Formula & Space group & Method & Result \\
\hline
AlPtZr$_4$ & I422 & r2SCAN & states at the Fermi level per eV per atom of its element (Zr 4d) 1.07; states at the Fermi level per eV per atom of its element (Pt 5d) 0.26; states at the Fermi level per eV per atom of its element (Al 3p) 0.32 \\
Sn$_6$MgLa & P4/mmm & r2SCAN & states at the Fermi level per eV per atom of its element (La 5d) 0.53; states at the Fermi level per eV per atom of its element (La 4f) 0.16; states at the Fermi level per eV per atom of its element (Sn 5s) 0.069; states at the Fermi level per eV per atom of its element (Sn 5p) 0.39 \\
Pt$_3$Rh$_4$Mo$_2$ & C2/m & r2SCAN & states at the Fermi level per eV per atom of its element (Mo 4d) 1.07; states at the Fermi level per eV per atom of its element (Rh 4d) 1.07; states at the Fermi level per eV per atom of its element (Pt 5d) 0.65 \\
Zn$_9$IrRh$_2$ & P-1 & r2SCAN & states at the Fermi level per eV per atom of its element (Rh 4d) 0.64; states at the Fermi level per eV per atom of its element (Ir 5d) 0.66; states at the Fermi level per eV per atom of its element (Zn 3d) 0.009 \\
Ir$_2$Ba$_2$Ge$_2$B & C2/m & r2SCAN & states at the Fermi level per eV per atom of its element (Ba 5d) 0.33; states at the Fermi level per eV per atom of its element (Ir 5d) 0.30; states at the Fermi level per eV per atom of its element (Ge 4s) 0.012; states at the Fermi level per eV per atom of its element (Ge 4p) 0.31; states at the Fermi level per eV per atom of its element (B 2p) 0.16 \\
InZn$_2$Rh$_5$B$_2$ & P4/mbm & r2SCAN & states at the Fermi level per eV per atom of its element (Rh 4d) 0.35; states at the Fermi level per eV per atom of its element (Zn 3d) 0.006; states at the Fermi level per eV per atom of its element (In 5s) 0.019; states at the Fermi level per eV per atom of its element (In 5p) 0.17; states at the Fermi level per eV per atom of its element (B 2p) 0.13 \\
Al$_3$IrBa & Imma & r2SCAN & states at the Fermi level per eV per atom of its element (Ba 5d) 0.15; states at the Fermi level per eV per atom of its element (Ir 5d) 0.27; states at the Fermi level per eV per atom of its element (Al 3p) 0.18 \\
Ir$_3$Ru$_3$Nb$_2$ & Pmmm & r2SCAN & states at the Fermi level per eV per atom of its element (Nb 4d) 0.38; states at the Fermi level per eV per atom of its element (Ru 4d) 1.05; states at the Fermi level per eV per atom of its element (Ir 5d) 0.60 \\